First-principles data

We ran PBEsol ΔSCF on r2SCAN+rVV10 geometries on a C atom (bonded to H, 2 C and Mg; one of 5 alike) of intact adsorbed MgCp2 on 0.25 ML O(hcp)/Ru(0001)-(2×2) (θ = 0.99 nm⁻²) (remark: not checked against measurements; partly dissociated, with a bond stretched by over 18%) and found that its core-level C 1s binding-energy shift (relative to C bonded to H, 2 C and Mg in gaseous MgCp2, after adding the adsorbate-free surface's work function) is -0.56 eV.
When a C atom (in CH4InO; bonded to 3 H and In) of the adsorbed product of the step O-InMe2* + H2O → O-InMe(OH)* + CH4 (earlier: InMe3 binds at O-H and loses Me as CH4) on low-cristobalite SiO$_{2}$ (101) facet terminated by single silanols at 4.9/nm² (θ = 0.61 nm⁻²) is calculated with r2SCAN ΔSCF on r2SCAN+rVV10 geometries (remark: not checked against measurements; the product may have lower forms), the C 1s core-level shift (CLS) referenced to C with 3 H and one In as bonded neighbors in the free TMIn molecule is 0.82 eV, the initial-state part of the C 1s shift (relative to C bonded to 3 H and In in gaseous InMe3) is 1.36 eV and the final-state (screening) part of the C 1s shift (relative to C bonded to 3 H and In in gaseous InMe3) is -0.54 eV.
When the carbon interstitial adjacent to the hydrogen interstitial in silicon (charge +1, atom: C with 1 H at 1.10 Å and 3 Si at 1.80 to 1.92 Å, part of the defect) is calculated with HSE06 ΔSCF on r2SCAN geometries (remark: such values missed their lab check; one k-point can split like atoms by about 0.3 eV), the C 1s BE shift referenced to the carbon-on-silicon defect with charge 0 is -0.49 eV.
We ran r2SCAN ΔSCF on r2SCAN+rVV10 geometries on a C atom (bonded to 3 H and C) of intact adsorbed EtSH on Ir(111) surface with a 1/4 ML (2×2) oxygen overlayer in fcc hollow sites (θ = 0.98 nm⁻²) (remark: not checked against measurements; the hole is probably overscreened in this small cell) and found that its core-level C 1s binding-energy shift (relative to C bonded to 3 H and C in gaseous EtSH, after adding the adsorbate-free surface's work function) is -0.01 eV and its final-state (screening) part of the C 1s shift (relative to C bonded to 3 H and C in gaseous EtSH, after adding the adsorbate-free surface's work function) is -1.46 eV.
We ran PBEsol ΔSCF on r2SCAN+rVV10 geometries on a C atom (in a molecule with no bond to the surface; bonded to 3 H and C) of intact adsorbed acetic acid on hydroxylated α-Al2O3(0001), with 15.3 bridging OH per nm² (coverage 0.73 per nm²) (remark: not checked against measurements) and found that its C 1s BE shift (reference: C attached to C and 3 H in AcOH vapor) is -1.20 eV.
We ran r2SCAN ΔSCF on r2SCAN+rVV10 geometries on a C atom (bonded to 2 H, C and I) of intact adsorbed EtI on O(2×1)/Mo(110) with threefold-hollow adsorption at θ_O = 0.5 (θ = 0.89 nm⁻²) (remark: not checked against measurements) and found that its core-level C 1s binding-energy shift (relative to C bonded to 2 H, C and I in gaseous EtI, after adding the adsorbate-free surface's work function) is -1.91 eV, its initial-state part of the C 1s shift (relative to C bonded to 2 H, C and I in gaseous EtI, after adding the adsorbate-free surface's work function) is 1.12 eV and its final-state (screening) part of the C 1s shift (relative to C bonded to 2 H, C and I in gaseous EtI, after adding the adsorbate-free surface's work function) is -3.03 eV.
When a C atom (bonded to H and 2 N) of intact adsorbed imidazole on amorphous HfO$_{2}$ with a surface OH density of 6.7 nm⁻² (θ = 0.84 nm⁻²) is calculated with PBEsol ΔSCF on r2SCAN+rVV10 geometries (remark: not checked against measurements; one small patch, and a learned potential made the glass), the core-level C 1s binding-energy shift (relative to C bonded to H and 2 N in gaseous imidazole) is -0.85 eV.